Calculated properties

Hg3AsS4Br [P63mc] / r2SCAN / atomic volume: 26.1 Å³/atom
CuScTe2 [P2/m] / r²SCAN+rVV10 / reflectance (λ = 450 nm): 41 % / reflectance (λ = 550 nm): 37 % / reflectance (λ = 633 nm): 39 % / reflectance (λ = 650 nm): 40 %
WSb2S [C2/m] / r2SCAN / unscreened Drude ħω_p: 3.46 eV / unscreened plasma energy (minimum over polarisation directions): 0.81 eV / energy of the lowest plasmon mode: 18.85 eV / αs (opaque sample): 53 % / T_lum (film thickness 10 nm): 31 % / bandwidth of hyperbolic dispersion: 0.29 eV
Y4SiSe3 [Cmmm] / r2SCAN / L*: 60 / a* value: -3 / CIELAB b*: 3 / CIELAB chroma C*: 4
TaNb14Sn [P4/mmm] / r2SCAN / ρλ figure of merit along the worst transport axis: 7.93 ×10⁻¹⁶ Ω m²
C10H22MnN4O16P4 [P-1] / r²SCAN+U+rVV10 / Mn local moment: 4.25 Bohr magnetons
Mn2CrO5 [P2/c] / HSE06 / calculated minimum direct band gap: 1.83 eV
BaLaPd2In4 [Amm2] / r2SCAN (remark: metallic, and in good metals electrons carry most of the heat) / Pugh's ductility index (B/G): 2.80 / longitudinal elastic wave velocity (vl): 3.21 km/s / transverse sound velocity: 1.58 km/s / mean sound speed: 1.78 km/s / characteristic Debye temperature Θ: 180 K / minimum lattice thermal conductivity: 0.41 W m⁻¹ K⁻¹
CsAsTe2 [P21/c] / r²SCAN+rVV10 / dNN(As–Te): 2.61 Å / dNN(Cs–As): 3.65 Å
ScMn3B2 [P6/mmm] / r2SCAN / net magnetization: 1.03 μB per atom
Na2MoBr6 [R-3] / HSE06 / calculated band gap Eg: 1.12 eV
ScHfS3 [P-6c2] / r2SCAN / dNN(Hf–S): 2.57 Å / dNN(Sc–S): 2.59 Å